crystal & symmetry & case & theory & remark & ¹⁷O isotropic hyperfine coupling constant [MHz] & ¹⁷O axial hyperfine parameter b with A∥ = a + 2b [MHz] \\
\hline
rutile GeO2 & P42/mnm & Al on Ge's site, charge 0, spin 1/2, about Cs symmetry, nucleus: O with 3 Ge at 1.86 to 1.92 Å, 2.65 Å from the atom with the most spin, mean of 2 alike & r²SCAN on HSE06 geometries & in a test radical the isotropic part was over 25% off the all-electron value & -2.83 & -5.09 \\